DFT results

Compound	Symmetry	System	Method	Result
MoRuCo	Amm2, no. 38	biaxially strained by +0.5% in the (001) plane	r²SCAN	computed band gap E$_g$ 0.00 eV
Na2InBiI6	R3	+0.5% biaxial strain in the (0001) plane	GGA-PBEsol	orientationally averaged effective hole mass (harmonic average) 0.375 m_0; strain energy per atom 0.066 meV atom⁻¹; average of the two in-plane principal stresses (tension taken as positive) 0.071 GPa
MgCd$_2$ZnTe$_4$	R3m, no. 160	R3m ordered phase, 10% dissimilar pairs	GGA-PBEsol	total energy minus that of the R3m configuration in which 40% of pairs are unlike 0.772 meV atom⁻¹
InGa7Se7S	P3m1	+1% biaxial strain in the (0001) plane	HSE06@PBE	computed lowest direct band-gap energy E$_{dir}$ 1.363 eV